ScZr₂In₃ (Cmmm)
functional: PET-OMat-S (machine-learned potential)
VRH shear modulus G: 42.74 GPa
Hill Young's modulus E_H: 109.1 GPa
isotropic Poisson ratio (VRH): 0.276
polycrystalline longitudinal sound velocity: 4.412 km/s
shear sound speed (polycrystalline): 2.452 km/s
elastic-constant Debye temperature T_D: 289.0 K

AgAu₃Sn (Cm)
functional: DFT (PBEsol)
electronic DOS in a window of about ±0.4 eV centered on the Fermi energy: 0.294 states/eV per atom
VRH shear modulus G: 21.02 GPa
Hill Young's modulus E_H: 59.80 GPa
E_mix (ref. Ag₄Sn and Au₄Sn, both I4/m): -27.34 meV/atom
isotropic Poisson ratio (VRH): 0.423
polycrystalline longitudinal sound velocity: 3.226 km/s

Sr₂LiPd₄Sb₃ (P-4m2)
functional: PET-OMAD-S (machine-learned potential)
atomic volume: 21.9 Å^3/atom

SnSb₂Te₄ (R-3m), tin-site manganese (Mn_Sn), 1 in every 4 substituted
functional: r2SCAN+rVV10
unit-cell parameter a: 4.318 Å
c-axis lattice parameter: 41.68 Å
average bond length at the dopant site (6 nearest neighbors): 2.948 Å
per-atom volume change ΔV/V_0: -1.636 %

Mg₃La₂Pd₂ (C2/m), (100) surface plane, film thickness 9.6 Å
functional: DFT (r2SCAN)
work function φ: 2.91 eV

RuCuAl2 (Fm-3m), (110) surface, 8.4 Å film
functional: hybrid DFT (HSE06)
remark: doubtful: it includes the strain energy of another functional's geometry
surface energy: 1.51 J m-2

InCrO₂ (R-3m), (11-20) surface plane, film thickness 6.0 Å
functional: DFT-LDA
magnetic moment per atom: 0.69 Bohr magnetons per atom

Ga₇AsSb₆ (Imm2), antimony-site tellurium (Te_Sb) (site 3 of 3), 1 in every 12 substituted
functional: hybrid DFT (HSE06)
calculated maximum bandgap in the neighbourhood of the Fermi energy: 0.478 eV
calculated electronic gap between occupied and empty levels: 0.000 eV